| Compound | Symmetry | System | Functional | Remark | Result |
|---|---|---|---|---|---|
| L10 NiCu | - | - | LDA | - | avg. Fermi velocity vF 2.993 10⁵ m/s |
| NaLiCO3 | C2/m, no. 12 | - | r²SCAN+D3(BJ) | doubtful | hole conductivity effective mass (directional harmonic mean) 2.451 m_0 |
| PbO-type FeTe | - | two-dimensional crystal, 2 monolayers | r²SCAN+rVV10 | - | computed band gap 0.0 eV |
| GaAlPSb (11-20) surface | R3m, no. 160 | 4.2 Å thick | r²SCAN | - | computed band gap 2.0 eV |